At the r2SCAN ΔSCF level, an In atom (neighbours O at 2.05, 2.10, 2.14, 2.16, 2.41 and 2.60 Å; nearest metal Zn at 2.91 Å; 3.26 Å from the defect) at interstitial H (charge +1; as a hydroxyl; nearest metals Zn at 2.3 Å, In at 2.5 Å, Zn at 2.8 Å, In at 2.9 Å and Zn at 3.1 Å) in amorphous InGaZnO<sub>4</sub> generated with a cooling rate of 270 K/ps (remark: not checked against measurements; a learned potential made the glass; without the cell's charged background, about 0.2 eV higher per unit of positive charge) shows an In 3d BE shift vs. mean In BE of the defect-free film of 0.21 eV.
At the LAK ΔSCF on r2SCAN geometries level, an In atom (neighbours O at 2.11, 2.15, 2.21, 2.25 and 2.31 Å; H at 1.90 Å; nearest metal In at 3.18 Å; 1.9 Å from the defect) at interstitial H (charge -1; as H on metal; nearest metals In at 1.9 Å, In at 2.0 Å, In at 2.8 Å, In at 2.8 Å and In at 3.1 Å) in In<sub>2</sub>O<sub>3</sub> (amorphous) (remark: not checked against measurements; a learned potential made the glass; usually not the lowest form at this charge; includes a lasting rearrangement of the glass; without the cell's charged background, about 0.2 eV higher per unit of positive charge) shows an In 3d BE shift vs. mean In BE of the defect-free film of -0.16 eV.